First-principles data

LAK + Landauer transport run on Mg at the (310)[001] Σ5 STGB of bcc Mo, sitting substitutionally on Mo positions, solute excess counted as 1.27 solute atoms per nm² (remark: the same calculation in r2SCAN missed its lab check on pure metals' clean boundaries; may not be converged) finished: additional specific resistance due to the solute = 0.195 fΩ m², Sharvin-corrected specific resistance = 0.898 fΩ m², average probability of electron reflection = 51.5 %, G/A (Landauer) = 0.5734 ×10¹⁵ S/m²
r2SCAN + Landauer transport run on Ti substituting for Al at the Σ3 (112)[1-10] symmetric tilt grain boundary in CsCl-type RuAl, number of solute atoms per unit GB area = 1.15 nm⁻² (remark: this method missed its lab check on pure metals' clean boundaries; may not be converged) finished: additional specific resistance due to the solute = 0.015 fΩ m², Sharvin-corrected specific resistance = 0.670 fΩ m², average probability of electron reflection = 47.7 %, G/A (Landauer) = 0.7121 ×10¹⁵ S/m²
PBEsol + Landauer transport run on Zn substituting for Sc at the Σ5 (210)[001] symmetric tilt grain boundary in L12 Al3Sc, number of solute atoms per unit GB area = 2.68 nm⁻² (remark: the same calculation in r2SCAN missed its lab check on pure metals' clean boundaries; may not be converged) finished: additional specific resistance due to the solute = 0.58 fΩ m², Sharvin-corrected specific resistance = 2.06 fΩ m², average probability of electron reflection = 54.4 %, G/A (Landauer) = 0.2639 ×10¹⁵ S/m²
r2SCAN + Landauer transport run on boron at a Σ5 coincidence-site-lattice symmetric tilt boundary in fcc Cu, (310) plane and [001] tilt axis, interstitial dopant, areal concentration 4.95×10¹⁸ m⁻² (remark: this method missed its lab check on pure metals' clean boundaries; may not be converged) finished: additional specific resistance due to the solute = 0.225 fΩ m², Sharvin-corrected specific resistance = 0.378 fΩ m², average probability of electron reflection = 30.2 %, G/A (Landauer) = 0.7986 ×10¹⁵ S/m²